First-principles data

elemental manganese in Im-3m, #229 by SevenNet-l3i5 (machine-learned potential) -> relative energy E_rel (reference: P4132 structure) 77.96 meV per atom